Computed values

Cs2CaHgF6 (Fm-3m) by PW91 => V/N 19 Å^3/atom
SnGeSTe(11-20) surface (R3m), t_film = 4.1 Å by PBE => IP 4.8 eV
Ti8C5 (R-3m), B substituting for C (site 2 of 3), 1 in 10 by PBE => density of states within about 0.4 eV of the Fermi energy 0.546 states/eV per atom
CdPbTe2 (Pmn21) by PET-OMAD-S (machine-learned potential) (remark: doubtful: it relaxed to a cell whose proportions differ from the given one's by over 8%; without LO-TO splitting) => highest Γ-point phonon frequency 131 cm^-1
ZrGe2SiO8 (Cmmm), (100) surface, 9.3 Å film by r²SCAN => CBM depth below vacuum 5.7 eV
NiFe (Pmma), (001) surface, 8.6 Å film by EAM (force field) => surface energy 1.6 J m⁻²
Al3Ga2As2Sb3 (Cm) by PBE => formation energy per atom -0.2 eV per atom
PtNiAl2 (I4/mmm) by PBEsol => density of states within about 0.4 eV of the Fermi energy 0.412 states/eV per atom
SnSiC2 (P-4m2), neutral carbon-on-silicon antisite defect, relative to the pure elements, supercell of 32 atoms by PET-OMat-S (machine-learned potential) => formation energy 4.5 eV
SnNi2Sc2(100) surface (P4/mbm), t_film = 10.7 Å by r²SCAN => density of states within about 0.2 eV of the Fermi energy 0.504 states/eV per atom
wurtzite AlAs(10-10) surface (P63mc), t_film = 17.4 Å by HSE03 => CBM depth below vacuum 3.6 eV [experiment: AlAs (F-43m): electron affinity 3.5 eV (300 K)]
Ru2LaP2(101) surface (I4/mmm), t_film = 7.6 Å by PBE (remark: doubtful: the cells may differ in a second way, such as a distortion that only some of them made, so their differences needn't come from the stated change) => vacuum work function 4.6 eV
ZnCd3Se4 (Pmm2) by PBE => calculated bandgap energy 0.6 eV
Al4CuPt (I422), neutral copper-on-aluminum antisite defect, supercell of 24 atoms by PBE => density of states within about 0.4 eV of the Fermi energy 0.387 states/eV per atom
β-Si3N4 (P63/m), neutral N vacancy (site 1 of 2), 28-atom cell, Si-rich by SevenNet-l3i5 (machine-learned potential) => formation energy 3.3 eV
FeCo (P3m1), nickel substitutional on cobalt (site 2 of 3), 16.7% Ni substitution by PBEsol => cell parameter a 2.458 Å, cell length c 12.16 Å, average distance from the dopant site to its 12 nearest neighbors 2.463 Å, volume change per atom 0.297 %
BiSbSeTe2 (R3m), 2D sheet, 1-layer by PBE+D3(BJ) (remark: doubtful) => IP 5.1 eV
AlTi(10-10) surface (P-3m1), t_film = 5.1 Å by PBE => average nearest-neighbor distance ⟨dNN⟩ 2.710 Å, slab thickness between the outermost nuclei 3.191 Å, min. internuclear distance 2.704 Å
Ta3Hf2C5 (Immm) by PBE => density of states within about 0.2 eV of the Fermi energy 0.292 states/eV per atom
CrTiC2(11-20) surface (R-3m), t_film = 4.4 Å by PBE (remark: doubtful) => density of states within about 0.2 eV of the Fermi energy 0.553 states/eV per atom
TiPS3 (R-3), 2D sheet, 3 layers thick by PBE+D3(BJ) => DOS at EF 0.508 states/eV per atom, spin polarization near the Fermi level 21.93 %
Ge3Sn(10-10) surface (P-3m1), 14.4 Å thick hydrogen-passivated film by PBE => IP 4.2 eV
β-MgAgSb by PBE => cell parameter a 4.452 Å, cell length c 6.903 Å
MgGeN2 (P3m1) by PBEsol+D3 => frequency of the lowest Γ-point optical mode (negative values denote imaginary frequencies) 144.8 cm^-1
GaAlSc2N4 (Cm) by PBE => V/N 10 Å^3/atom
MgK2H2F2(001) surface (I4/mmm), t_film = 6.6 Å by PBEsol => IP 4.2 eV
zinc-blende AlP by PET-OMat-S (machine-learned potential) => V/N 21 Å^3/atom
NiCuSb2 (P-3m1), (11-20) surface, 8.1 Å film by r²SCAN => vacuum work function 4.6 eV
MoW3(010) surface (Cmmm), t_film = 8.9 Å by PET-OMat-S (machine-learned potential) => surface energy 3.1 J m⁻²
Ge2STe (Pm), antimony substitutional on tellurium, at a (001) biaxial strain of -1% (ordered structure's axes), site fraction 1/8 by PBEsol => cell parameter a 4.133 Å, b 3.924 Å, cell length c 5.760 Å, average distance from the dopant site to its 6 nearest neighbors 2.833 Å, volume change per atom -0.753 %
Hf2CH (R-3m) by PBE => density of states within about 0.4 eV of the Fermi energy 0.452 states/eV per atom
NiPtIr2Si4 (Pm), gallium substitutional on silicon (site 4 of 4), 25% Ga substitution by PBE => density of states within about 0.4 eV of the Fermi energy 0.318 states/eV per atom